First-principles data

With ωB97X-D3(BJ), we obtain for gaseous Nb(SiMe3)Cl4⁻ (doublet, anion of: tetrachloro(trimethylsilyl)niobium) a lowest Hirshfeld spin population on one Cl atom of 0.00 and a highest Hirshfeld spin population on one Cl atom of 0.07.